Simulation summary

## Al5Ca4B11O28 (space group P2)
DFT (r2SCAN) results
density: 3.41 g/cm^3
energy above the lowest-energy combination of other phases: 21 meV/atom
energy of cohesion: 6.59 eV atom⁻¹